DFT (r2SCAN) predicts that a silicon-on-aluminum substitution complexed with the oxygen vacancy in rhombohedral LaAlO3 (in its lowest form at each charge) (remark: rough, as the host's stress is far from linear; the pair may not be bound; not checked against measurements) has a pressure dependence of the (+2/+1) level above EV, d(ET − EV)/dP of -10 meV/GPa and a pressure dependence of the (+2/+1) level depth below EC, d(EC − ET)/dP of 4 meV/GPa.

hybrid DFT (HSE06) gives a sulfur-on-oxygen substitution complexed with the silicon vacancy in quartz (SiO2) in P3_221, no. 154 (in its lowest form at each charge) (remark: depends on the cell's size; not checked against measurements) a pressure dependence of the (+2/0) level above EV, d(ET − EV)/dP of -37 meV/GPa and a pressure dependence of the (+2/0) level depth below EC, d(EC − ET)/dP of 142 meV/GPa.